Task: estimate the r2SCAN+rVV10 with HSE06 band edges result for a W self-interstitial in 2H-tungsten(IV) sulfide in P6<sub>3</sub>/mmc.
Answer: transition level above valence band (0/-1) 1.10 eV, transition level below conduction band (0/-1) 0.47 eV, transition level above valence band (-1/-2) 1.49 eV and transition level below conduction band (-1/-2) 0.09 eV

Task: estimate the hybrid DFT (HSE06) result for Al on Mg's site in CaMgSi2O6 in C2/c.
Answer: transition level above valence band (+1/-1) 5.44 eV and transition level below conduction band (+1/-1) 1.07 eV